{"formula": "NbVO4", "sg": "P21", "xc": "HSE06+D3(BJ)", "calculated band gap [eV]": 1.65}
{"formula": "SnTi3", "sg": "Pm-3m", "case": "+1.5% [001] uniaxial strain, lateral dimensions fixed", "xc": "GGA-PBEsol", "calculated band gap [eV]": 0.00}
{"formula": "GaBa2SbO6", "sg": "P4/mmm", "xc": "optB88-vdW", "calculated band gap [eV]": 0.00}
{"formula": "GeTi3O8", "sg": "R3m", "case": "+1.2% biaxial strain in the (0001) plane", "xc": "GFN1-xTB (tight binding)", "calculated band gap [eV]": 3.21}
{"formula": "cubic RuSrO3", "case": "under 12 GPa pressure", "xc": "PW91", "remark": "not the ground state", "calculated band gap [eV]": 0.00, "experiment": "RuSrO3 (Pnma) at ambient pressure: band gap 0 eV (a metal, no gap)"}
{"formula": "cubic SrTiO3", "sg": "Pm-3m", "case": "-1.6% biaxial strain in the (001) plane", "xc": "LDA", "calculated band gap [eV]": 1.77, "experiment": "unstrained SrTiO3 (Pm-3m): band gap 3.2 eV (bulk)"}
{"formula": "ordered Cd0.5Zn0.5O", "sg": "P-4m2", "case": "ε_biax = +1.2% in the (001) plane", "xc": "LDA", "remark": "doubtful: so small a gap may close between the k-points", "calculated band gap [eV]": 0.09}
{"formula": "GaInSeTe", "sg": "R3m", "xc": "B3LYP", "remark": "doubtful: the step to a band edge, which was taken from another method's bands, may not hold here", "calculated band gap [eV]": 0.42}
{"formula": "Ga2AlP3", "sg": "P3m1", "xc": "GGA-PBEsol", "calculated band gap [eV]": 1.45}
{"formula": "Ge2SiN4", "sg": "P21/m", "case": "ε_[100] = -2%, uniaxial", "xc": "HSE06@PBE", "calculated band gap [eV]": 4.25}
{"formula": "CdSnO3", "sg": "R32", "xc": "PBE+D3", "calculated band gap [eV]": 0.37, "experiment": "CdSnO3 (perovskite): band gap 3.0 eV"}
{"formula": "NiSi2", "sg": "Fm-3m", "case": "-2.25% [110] uniaxial strain, lateral dimensions fixed", "xc": "r²SCAN", "calculated band gap [eV]": 0.00}
{"formula": "Mo2W2Se3Te5", "sg": "P3m1", "xc": "rev-vdW-DF2", "calculated band gap [eV]": 0.55}
{"formula": "Ta2O5", "sg": "Cmmm", "case": "ε_biax = +0.5% in the (001) plane", "xc": "rev-vdW-DF2", "calculated band gap [eV]": 2.14, "experiment": "unstrained Ta2O5 (phase not stated): band gap 3.85 eV (crystalline)"}
{"formula": "ordered Ge0.9Si0.1", "sg": "I-4m2", "case": "+2.4% [001]/[100] shear strain", "xc": "HSE", "remark": "doubtful: the step to a band edge, which was taken from another method's bands, may not hold here", "calculated band gap [eV]": 0.65}
{"formula": "MoZr3Hf2N6", "sg": "Cm", "case": "ε_biax = -0.75% in the (100) plane", "xc": "GGA-PBEsol", "calculated band gap [eV]": 0.00}
{"formula": "Hf2TiSnS8", "sg": "Cm", "xc": "mBJ", "calculated band gap [eV]": 0.98}
{"formula": "Al2Cu", "sg": "I4/mmm", "case": "+2% uniaxial strain along [100]", "xc": "GGA-PBEsol", "calculated band gap [eV]": 0.00, "experiment": "unstrained Al2Cu (Al2Cu type, I4/mcm): band gap 0 eV (a metal, no gap)"}
{"formula": "GaAg6Sb", "sg": "Pmm2", "case": "ε_[100] = -1.5%, uniaxial", "xc": "GGA-PBEsol", "calculated band gap [eV]": 0.00}
{"formula": "ordered WS1.75Te0.25", "sg": "Cm", "case": "+1.6% [100] uniaxial strain, lateral dimensions fixed", "xc": "vdW-DF2", "calculated band gap [eV]": 0.91}
{"formula": "Al5Ta3", "sg": "Pmmm", "case": "+3% [010]/[001] shear strain", "xc": "GGA-PBEsol", "calculated band gap [eV]": 0.00}
{"formula": "Ge2InGaS5", "sg": "P3m1", "xc": "GGA-PBE", "calculated band gap [eV]": 0.00}
{"formula": "Al2ScLuO6", "sg": "R32", "xc": "r²SCAN", "calculated band gap [eV]": 4.54}
{"formula": "MoAsF", "sg": "R3m", "case": "+2.25% [1-100] uniaxial strain, lateral dimensions fixed", "xc": "HSE", "calculated band gap [eV]": 1.85}
{"formula": "WMoSSe3", "sg": "P3m1", "case": "-3% biaxial strain in the (0001) plane", "xc": "PBE+D3(BJ)", "calculated band gap [eV]": 0.52}
{"formula": "ZnAgLuP2", "sg": "P3m1", "case": "ε_[0001] = -1%, uniaxial", "xc": "rSCAN", "calculated band gap [eV]": 0.60}
{"formula": "TaNbC2", "sg": "P4/mmm", "xc": "r²SCAN", "calculated band gap [eV]": 0.00}
{"formula": "ordered Hf0.5Ti0.5C", "sg": "R-3m", "case": "ε_biax = -1.5% in the (0001) plane", "xc": "GGA-PBE", "calculated band gap [eV]": 0.00}
{"formula": "4H-ZnS", "xc": "r²SCAN", "calculated band gap [eV]": 2.61, "experiment": "band gap 3.85 eV (4H)"}
{"formula": "Ga6AsN5", "sg": "P31m", "xc": "GGA-PBE", "calculated band gap [eV]": 0.82}
{"formula": "AgCs2SbCl6 double perovskite", "sg": "Fm-3m", "xc": "r²SCAN", "calculated band gap [eV]": 1.62}
{"formula": "skutterudite RhSb3", "xc": "GGA-PBEsol", "calculated band gap [eV]": 0.00}